First-principles data

N5 Nb1 Y4(100) surface [I4, tetragonal], 11.2 Å slab by r2SCAN meta-GGA => specific surface energy 1.7 J m⁻²
Al22 Ga2 Hf9 Sc3 [P1, triclinic], large pair separation by MS1 => density of states N(E) averaged over approximately E$_F$ ± 0.4 eV 0.346 states/eV per atom
Sn3 Y1, thin (111)-oriented layer, thickness ≈ 11 Å by AM05 (remark: doubtful) => density of states N(E) averaged over approximately E$_F$ ± 0.2 eV 0.641 states/eV per atom
Ir1 Mn1 Ti4 [P4/mmm, tetragonal] by r2SCAN meta-GGA (remark: doubtful) => bulk modulus 121 GPa
Ta3NbIr2Al6 [P3m1] by DFT (PBEsol) => cell volume per atom 15 Å3/atom
Ge1 Ir1 Y1 [Pnma, orthorhombic], neutral Ge vacancy defect, supercell size: 24 atoms, reference: pure elements by r2SCAN+SOC (remark: doubtful: it includes the strain energy of another functional's geometry) => formation energy E$_f$ 2.9 eV
Ca2 Ga3 Si1 Zn4 [P-4m2, tetragonal], Al-for-Zn substitution (site 3 of 3), 1/12 substitution by HSE06 hybrid DFT => ΔE$_{sub}$ 0.0 eV
Ag2 La5 Sb1 [I4/mcm, tetragonal], neutral interstitial N, periodic cell with 32 atoms by r2SCAN+SOC => density of states N(E) averaged over approximately E$_F$ ± 0.4 eV 1.106 states/eV per atom
C2 Hf2 N1 Zr1 [P3m1, trigonal], Mo-for-Hf substitution (next to 3 C and 3 N), 1/8 substitution by r2SCAN meta-GGA => density of states N(E) averaged over approximately E$_F$ ± 0.4 eV 0.243 states/eV per atom
Ca6 Pd5 [C2/m, monoclinic], Cu-for-Pd substitution (site 1 of 3), 1/15 substitution by r2SCAN meta-GGA => a-axis length 8.607 Å, cell length b 14.88 Å, cell length c 4.961 Å, ⟨d$_{NN}$⟩ (dopant site, 8-fold coordination) 3.064 Å, lattice volume change on a per-atom basis 0.228 %
Cl1 H2 La1 [R-3m, rhombohedral], 2D form, thickness of 3 layers by HSE06+D3 => electron affinity 3.4 eV
CsZnInP2 [C2/m], (100) surface, 13.3 Å film by r2SCAN+D3(BJ)-ATM => ionization energy 3.7 eV
Cd1 Hf2 Mg1 O10 Ti2 [Cm, monoclinic] by DFT (PBEsol) (remark: doubtful) => electron band mass 4.41 m0
B4 Nb1 Ti2 [Immm, orthorhombic], Zr-for-Nb substitution, 1/5 substitution by r2SCAN meta-GGA => density of states N(E) averaged over approximately E$_F$ ± 0.4 eV 0.295 states/eV per atom
Ti2Cr [I4/mmm], (101) surface, 8.7 Å film by DFT-LDA => workfunction 3.4 eV
Al1 Cu2 Ti1 [Fm-3m, cubic], Mg-for-Al substitution, 1/8 substitution by HSE06 hybrid DFT => density of states N(E) averaged over approximately E$_F$ ± 0.4 eV 0.316 states/eV per atom